{"compound": "Pd4Te", "space_group": "P-421c", "system": "(001) surface, 11.5 Å film", "method": "rVV10", "electronic density of states near the Fermi level (within about 0.2 eV) [states/eV per atom]": 0.678}
{"compound": "ordered W0.75Mo0.25Se1.25Te0.75", "space_group": "P1", "system": "neutral Se antisite on the Te site (next to 3 W), 24-atom host supercell, chemical potentials taken from the elemental phases", "method": "MACE-MPA-0 (machine-learned potential)", "remark": "doubtful: it includes the strain energy of another functional's geometry", "E_f [eV]": -0.8}
{"compound": "LaYCo2", "space_group": "Amm2", "system": "(010) surface, 6.0 Å film", "method": "HSE06 hybrid DFT", "theoretical band gap [eV]": 0.0}
{"compound": "Li2NiO2", "space_group": "P-3m1", "method": "LDA (VWN)", "maximum site-projected spin moment [μB]": 1.510}
{"compound": "ordered Ga0.75Al0.25Se", "space_group": "P63mc", "system": "neutral Al-site vacancy, 48-site supercell", "method": "r²SCAN+D3(BJ)", "theoretical widest DOS gap near the Fermi level EF [eV]": 1.053, "theoretical electronic gap between occupied and empty levels [eV]": 0.000}
{"compound": "Bi1 Ga1 Sr1 (0 1 0)", "space_group": "Pnma", "system": "film thickness 9.7 Å", "method": "HISS+SOC", "ionisation energy [eV]": 3.8}
{"compound": "Fe7Ni2", "space_group": "P-3m1", "system": "(0001) surface, 14.6 Å film", "method": "GGA-PBEsol", "specific surface energy [J m-2]": 3.1}
{"compound": "As6 Sc5 Ti1 (0 1 0)", "space_group": "C2/m", "system": "film thickness 17.0 Å", "method": "r2SCAN meta-GGA", "electronic density of states near the Fermi level (within about 0.2 eV) [states/eV per atom]": 0.255}
{"compound": "Ag8 Cr1 (0 0 1)", "space_group": "I4/mmm", "system": "film thickness 4.1 Å", "method": "HSE06 hybrid DFT", "theoretical band gap [eV]": 0.0}
{"compound": "Co1 Ta3", "space_group": "Pm-3n", "system": "substitutional Ni impurity at the Co site, on 1 of 8 sublattice sites", "method": "r2SCAN meta-GGA", "electronic density of states near the Fermi level (within about 0.4 eV) [states/eV per atom]": 0.714}
{"compound": "Ca1 La2 N4 Th1 (1 0 0)", "space_group": "I4/mmm", "system": "film thickness 7.7 Å", "method": "r2SCAN meta-GGA", "ionisation energy [eV]": 2.9}
{"compound": "Ru1 Ti2 W1", "space_group": "P4/mmm", "method": "MACE-MPA-0 (machine-learned potential)", "lowest Γ-point phonon frequency excluding acoustic modes (imaginary reported as negative) [cm-1]": 116.9}
{"compound": "Li2TlAlSe4", "space_group": "I-4", "system": "neutral Li vacancy (site 1 of 2), 32-atom cell, from the pure elements", "method": "SevenNet-l3i5 (machine-learned potential)", "E_f [eV]": 2.6}
{"compound": "ordered Ba0.5Sr0.5Te", "space_group": "R-3m", "method": "TM", "effective mass of electrons [mₑ]": 0.37}
{"compound": "alpha-NbPd3", "system": "substitutional Zn impurity at the Nb site, on 1 of 9 sublattice sites", "method": "HSE06 hybrid DFT", "energy of substitution [eV]": 0.3}
{"compound": "Ba4Sb3", "space_group": "I-43d", "system": "neutral Sb interstitial, 28-atom cell", "method": "optB88-vdW", "electronic density of states near the Fermi level (within about 0.4 eV) [states/eV per atom]": 0.555}